Computed values

A surface Ru atom (bonded to H, O and 9 Ru; 1.1 Å below the adsorbate-free surface's top heavy atom; one of 4 alike) beside the adsorbed product of the step H2 → H* + H* (H2 dissociates at a bond to H) on Ru(0001) with one hcp-bound O atom per four top-layer Ru atoms (2×2 periodicity) (coverage 0.99 × 10¹⁴ cm⁻²) was studied in RPBE ΔSCF on r2SCAN+rVV10 geometries (remark: the product may have lower forms), where its binding energy E_b of the ruthenium 3d5/2 level with respect to the Fermi energy after calibration to one experimental line equals 280.07 eV and its binding energy offset of the ruthenium 3d5/2 photoemission peak from the substrate's own peak equals 0.08 eV.